amorphous mixed oxide of indium, gallium and zinc in the atomic proportions 1:3:2, Zn atom (bonded to 3 O; to 4 O without the defect; 3.59 Å from the defect) at an O vacancy holding two H (charge +2; as one H on metal and a hydroxyl; the missing O was bonded to 2 In and 1 Ga; nearest metals Ga at 1.9 Å, In at 2.1 Å, In at 2.2 Å, Ga at 3.2 Å and Ga at 3.2 Å) / LAK on r²SCAN geometries (remark: such values missed their lab check; a learned potential made the glass) / ⁶⁷Zn quadrupolar coupling constant C_Q 51.1 MHz
the reaction CH3C(CH)C(CH2)CH3* + O* → CH3C(C)C(CH2)CH3* + OH* on Ru(0001) / rev-vdW-DF2 (remark: this method missed its lab check) / activation barrier from reactants adsorbed at infinite separation 1.45 eV
OH-terminated amorphous SiO2 (4.1 OH nm⁻²), reaction [CHO2]* + Ru(tmm)(CO)3 → [CHO2]Ru(tmm)(CO)2* + CO (Ru(tmm)(CO)3 = tricarbonyl(trimethylenemethane)ruthenium) at a full inhibitor layer of HCOOH (bound by HCOOH + OH* → CHO2* + H2O; 4.1 per nm²), supercell area of 1.45 nm² / rev-vdW-DF2//r²SCAN+rVV10 (remark: not checked against measurements; one patch of a glass that a learned potential made; the separated products may be too high; the slab has a lower form) / reaction energy to the fully separated products, referenced to the separated reactants 1.29 eV
Si(100)-(2×1):H with one H per dimer atom, etch step (*Si)2(*SiH)SiH + F2(g) → (*Si)(*SiH)SiHF + *SiF (F2 breaking the Si-Si back bond; biaxially strained by +2%), in-plane cell area of 1.23 nm² / HSE06-D3(BJ)//r²SCAN+rVV10 (remark: its k-points omit Γ, so the gap may be too wide) / computed band gap of the thin slab before the reaction step, including surface states 2.08 eV / pre-reaction highest occupied energy level of the slab with respect to vacuum -5.68 eV / slab conduction band minimum (CBM) including surface states, relative to vacuum, before reaction -3.60 eV / computed thin-slab band gap including surface states after the reaction step and removal of any gaseous product 2.23 eV / E_HOMO of the reacted slab (E_vac = 0, any gas product removed) -5.98 eV / lowest unoccupied energy level of the slab relative to vacuum after the reaction step and removal of any gaseous product -3.75 eV
alpha-Al2O3, Te on the O site (Te_O), charge 0, atom: O with 4 Al at 1.74 to 2.07 Å, 3.9 Å from the defect / r²SCAN ΔSCF (remark: such values missed their lab check) / binding-energy shift of the O 1s photoemission peak from its position in the defect-free material 0.55 eV / initial-state contribution to the O 1s core-level shift relative to the perfect crystal 0.48 eV / final-state contribution to the O 1s core-level shift relative to the perfect crystal 0.07 eV
product complex of the gas-phase protolysis NiCp2 + HI → NiCpI + CpH, triplet state / ωB97M-V//ωB97X-D3(BJ) (remark: not checked against measurements) / H(298 K) − ΣH(free reactants, 298 K) -45.3 kJ/mol
monoclinic HfO2 (P21/c, monoclinic), N on the O site (N_O), charge +2, spin 1/2, on the O site with 3 Hf at a mean 2.08 Å, about C1 symmetry, nucleus: Hf with 7 O at 2.05 to 2.27 Å, 3.1 Å from the atom with the most spin / PBEsol on HSE06 geometries / Voronoi spin population of the atom 0.007 electrons
ZrO2 (polar orthorhombic Pca2₁) doped with Mn on 3.12% of the cation sublattice and charge-balanced by vacancies on 1.56% of O sites, σ = 0, Zr31MnO63 SQS (one configuration), homogeneous P reversal through Pbcm, O anions traversing the metal planes / r²SCAN+rVV10 (remark: this method missed its lab check; real films switch at far lower fields) / intrinsic Ec from the steepest slope of the path (forward) 13.7 MV/cm / theoretical intrinsic coercivity from the steepest slope of the polarization-reversal path, backward 13.7 MV/cm
Si-doped polar orthorhombic (Pca2_1) HfO2 with Si on 3.12% of the cation sites and uncompensated vacancies on 3.12% of the O sites, stress-free, single Hf31SiO62 special quasirandom structure, lowest-barrier path found without constraints for polarization reversal in 32 formula units / DFT-LDA (remark: not checked against measurements; the saddle is unconfirmed; a path that begins at a vacancy wasn't tried) / switching barrier Eb 49.5 meV per formula unit
perovskite SrTiO3 with 1 La for Sr and 1 Li for Sr in 4 formula units, lowest arrangement found, stress-free, space group Cm / DD-PBE0 on r²SCAN+rVV10 geometries (remark: not checked against measurements) / computed VBM–CBM gap 3.86 eV
tin substituting for boron next to an adsorbed hydrogen atom in suspended monolayer h-BN / hybrid DFT (HSE06) (remark: such values missed their lab check) / (0/+) level relative to the valence band maximum -0.53 eV / CTL (+1/0) w.r.t. vacuum -7.09 eV / acceptor ionization energy (−/0) 4.90 eV / CTL (0/-1) w.r.t. vacuum -1.67 eV
RuO2 (P42/mnm), H trapped at a vacancy of Ru, H next to 1 O, including the vacancy's formation, H taken from H2 gas, removed Ru referred to the pure element / PBEsol on rescaled r²SCAN geometries (remark: not checked against measurements; run without spin, though r2SCAN would give the crystal moments; it has a very soft mode at the vacancy, so its vibrations are rough) / solution energy E_sol with r²SCAN ZPE 1.79 eV
fragmentation of gaseous Se(CF3)2 into Se(CF3) and CF3⁻ upon electron capture / PBE0-D3(BJ)//ωB97X-D3(BJ) (remark: not checked against measurements) / thermochemical onset at 0 K 1.09 eV
low-density amorphous InGaZnO4 (4.75 g/cm³), In atom (bonded to 6 O; to 5 O without the defect; 3.37 Å from the defect) at interstitial H (charge -1; as a hydroxyl; nearest metals Ga at 2.4 Å, Ga at 2.5 Å, Zn at 2.5 Å, Zn at 3.2 Å and In at 3.4 Å) / DFT (r2SCAN) (remark: such values missed their lab check, which had only other elements; a learned potential made the glass; metals trap two of the electrons, and in HSE06 such forms are almost never as stable as charge +1; includes a lasting rearrangement of the glass) / C_Q(¹¹⁵In) 272 MHz / asymmetry parameter of the nuclear quadrupole interaction 0.69
gaseous NiI(NH2), name: amidoiodonickel / binary-encounter-Bethe (BEB) theory on Hartree-Fock orbitals with an ωB97M-V threshold (remark: not checked against measurements; Hartree-Fock's electronic state may differ from DFT's) / total electron-impact ionization cross section Q_ion(70 eV) 10.9 Å² / total electron-impact ionization cross section Q_ion(100 eV) 10.3 Å² / total electron-impact ionization cross section Q_ion(200 eV) 8.15 Å² / total electron-impact ionization cross section Q_ion(500 eV) 4.91 Å² / total electron-impact ionization cross section Q_ion(1000 eV) 3.04 Å²
CH3CHCHC* → CH2CHCHC* + H* on the Si-terminated NbSi2(10-12) surface / r²SCAN+rVV10//rev-vdW-DF2 (remark: not checked against measurements) / ΔEr (each adsorbed species calculated separately) 0.24 eV
porous OSG (SiCOH) with CH3/Si = 2/3 (Si27C18O45H54 cell), one Ar atom, at the bottleneck of one simulation cell, centered 2.52 Å from the nearest atom of the unperturbed glass, shortest guest–host contact Ar···H 2.83 Å / PBE0-D3(BJ) on r²SCAN+rVV10 geometries (remark: not checked against measurements; the glass is a bond-switching model) / bottleneck energy of the easiest permeation path through the glass, relative to the permeant in vacuum -0.09 eV / diffusion energy barrier ΔE_diff (top of the easiest pathway through the glass, with the lowest-energy site as zero) 0.10 eV
amorphous Ga-Zn oxide (Ga:Zn = 1:2), Ga atom (neighbours O at 1.92, 1.93, 1.95 and 1.97 Å; H at 1.68 Å; nearest metal Zn at 2.96 Å; 1.68 Å from the defect) at an O vacancy holding one H (charge +1; as H on metal; the missing O was bonded to 1 Ga and 3 Zn; nearest metals Ga at 1.8 Å, Zn at 1.9 Å, Zn at 2.4 Å, Zn at 3.0 Å and Zn at 3.2 Å) / DFT (r2SCAN) (remark: not checked against measurements; a learned potential made the glass; without the cell's charged background, about 0.2 eV higher per unit of positive charge; with the core hole its sign may differ) / initial-state Ga 1s core-level binding energy shift relative to the Ga average in the defect-free film 0.15 eV / initial-state ΔBE(Ga 1s) vs. the same atom without the defect 0.00 eV
anatase TiO2 with 2 Sc for Ti and 2 Cl for O in 8 formula units, lowest arrangement found, stress-free, space group P1, the ideal anatase cell's axes a ≤ b, single domain at 0 K and fixed strain / DFT (PBEsol) (remark: the same calculation in r2SCAN+rVV10 missed its lab check) / smallest principal component of the static permittivity tensor 6.67 / intermediate principal static dielectric constant 28.2 / highest principal value of the static permittivity tensor 39.0
gaseous Ti(CH3CH(CH3)O)4, partial pressure 10 Pa in 100 Pa of N2 / unimolecular rate theory on PBE0-D3(BJ) (remark: the same calculation in ωB97M-V missed its lab check on main-group rates) / log10(total rate constant/s⁻¹) for single-step unimolecular thermal decomposition at 100 °C -14.4 / log10(total rate constant/s⁻¹) for single-step unimolecular thermal decomposition at 200 °C -8.4 / log10(total rate constant/s⁻¹) for single-step unimolecular thermal decomposition at 300 °C -4.5 / log10(total rate constant/s⁻¹) for single-step unimolecular thermal decomposition at 400 °C -1.8 / decomposition temperature at a total one-step unimolecular rate of 0.01 s⁻¹ 390 °C
gaseous WMe3, name: trimethyltungsten / ωB97M-V//ωB97X-D3(BJ) / ground state multiplicity M 4
the gas-phase dissociative electron attachment e⁻ + Hf(SMe)4 → Hf(SMe)3 + SMe⁻ / B2GP-PLYP-D3(BJ)//ωB97X-D3(BJ) (remark: not checked against measurements) / thermochemical onset at 0 K 2.41 eV
GeH4 precursor or reactant on an unpassivated β-Ga2O3(010) surface, 0.73 intact molecules per nm² / r²SCAN+rVV10 (remark: the surface is metastable, as it has a lower form; at best metastable, as a reacted form is lower in r2SCAN+rVV10) / Q_Bader(adsorbate), net 0.13 e / vacuum level shift ΔE_vac due to adsorption -0.65 eV
β-Si3N4(0001) with 6.0 NH2 and 6.0 NH per nm², C atom (in C8H8O2Ru; bonded to H, 2 C and Ru; C-C 1.43 to 1.51 Å, C-Ru 2.23 Å; one of 2 alike) of the adsorbed product of the step Ru(chd)(CO)3 → Ru(chd)(CO)2* + CO (chd = 1,3-cyclohexadiene), coverage 0.67 per nm² / HSE06 ΔSCF on r²SCAN+rVV10 geometries (remark: its lab check passed, but had no case like this; the product may have lower forms) / C 1s binding energy (referenced to the vacuum level of the adsorbate-free surface, calibrated to one measured line) 287.99 eV
(001)-oriented SnF4 surface, reaction Sn* + F* + CH3OH(g) → Sn(OCH3)* + HF(g) at a top Sn atom (originally bonded to 6 F), cell area 1.65 nm² / HSE06-D3(BJ)//r²SCAN+rVV10 (remark: not checked against measurements) / reaction energy of ligand uptake 0.02 eV
single Au atom adsorbed on TiN(111) with a monolayer of NH in the positions the next N layer would occupy / RPBE (remark: the same calculation in r2SCAN+rVV10 missed its lab check on barriers; an idealized termination) / minimum activation energy for surface diffusion by hopping 0.012 eV
reactant complex of the gas-phase reaction Hf(CH3O)3Cp + SiH3OH → Hf(OSiH3)(CH3O)3 + CpH, singlet; second reactant: a molecular model of a lone silanol, in its smallest model; surface modeled: silica / PBE0-D3(BJ)//ωB97X-D3(BJ) (remark: not checked against measurements) / H(298 K) − ΣH(free reactants, 298 K) -46.7 kJ/mol
a-In-Ga-O (cation ratio In:Ga = 1:1), O atom (of a hydroxyl; neighbours Ga at 1.86 Å (which has 4 O), In at 2.14 Å (5 O); H at 1.038 Å; 1.04 Å from the defect) at interstitial H (charge +1; as a hydroxyl; nearest metals Ga at 2.4 Å, In at 2.7 Å, Ga at 2.8 Å, In at 2.9 Å and In at 3.1 Å) / r²SCAN ΔSCF (remark: a learned potential made the glass; includes a lasting rearrangement of the glass; without the cell's charged background, about 0.2 eV higher per unit of positive charge) / ΔEB(O 1s) with respect to the pristine-film O average 1.06 eV
regular Si-Si bond with added H and OH near the interface of nitrided SiO2 on Si(001), 1.2 Å from interface 1 on the Si side / DFT (r2SCAN) (remark: one site in one model; a lower structure may be missing; not checked against measurements) / passivation reaction energy (negative if exothermic) exchanging atoms with H2 molecules and O2 molecules (Fermi level at mid-gap of Si) -3.25 eV / passivation reaction energy (negative if exothermic) from H2O (Fermi level at mid-gap of Si) -0.77 eV
the reaction MoOI4* → MoI4* + O* on Si-terminated Mo3Si(110) / rev-vdW-DF2 / breaking Mo-O bond distance at the TS 2.60 angstrom / rigid-slab imaginary frequency at the first-order saddle point, given as a positive number 22 1/cm / total net Bader charge of the adsorbed species in the TS geometry -1.82 e / ZPE(TS) − ZPE(reactant state) -0.02 eV
aqueous conversion of [Ba(OH)2(H2O)5] (distorted capped trigonal prismatic, singlet) to [Ba(OH)2(H2O)3] (trigonal bipyramidal, singlet), water gained or lost referenced to the liquid / LC-ωPBE-D3(BJ)/SMD//B3LYP-D4 with no outer waters (remark: not checked against measurements) / change in standard Gibbs free energy at 25 °C 6.4 kJ/mol
the reaction Mo(C6H6)2* + O* → Mo(cyclo[CCHCHCHCHCH])(C6H6)* + OH* on Mo(110) / RPBE//rev-vdW-DF2 (remark: this method puts whole depositions too far uphill) / ΔEr (each adsorbed species calculated separately) -1.39 eV